First-principles data

HSE gives CuAlTeS (Cc) a calculated Eg^dir of 2.51 eV, a bandgap calculated with spin–orbit coupling (SOC) of 2.45 eV, a density of 4.56 g/cm3 and an energy relative to the most stable decomposition products of 43 meV/atom.
AMSET without the carriers' screening of phonons (r2SCAN's bands fitted to HSE06's, with spin-orbit coupling) gives MgSnP2 (I-42d) a fraction of electron scattering due to polar phonons in the pure crystal at 900 K of 92 %, a best-to-worst-axis S²σ ratio at 900 K from AMSET, at the electron concentration that maximizes the best-axis S²σ of 1.7, an n-type PF_max at 900 K (AMSET, best axis) of 43.9 μW/(cm K²), a σ (AMSET, ne = 10¹⁹ cm⁻³, T = 900 K) of 79 S/cm and a μe (n = 10¹⁹ cm⁻³, 900 K, AMSET) of 49 cm² V⁻¹ s⁻¹.
r2SCANh gives La3In5O12 (Pm) a calculated band gap of 3.38 eV.
r²SCAN predicts that the (1 1 0) surface plane of CaAg2Si2 (I4/mmm) has a γ_surf of 1.05 J/m².